## L12 lanthanum tristannide (Pm3̄m, No. 221)
DFT (PBE) results
remark: without LO-TO splitting
top zone-centre optical mode: 137 1/cm

## Li₂In₃Sn₂Pb (Pmmm, No. 47)
PET-MAD-S 1.6 (machine-learned potential) results
atomic volume: 24.2 Å^3/atom

## CaHI, sheet
PBE+SOC results
average electron effective mass: 0.46 mₑ

## SnSi₃CGe₃ (Pmm2, No. 25)
PET-OMAD-S (machine-learned potential) results
Debye temperature Θ_D from the average sound velocity: 374.5 K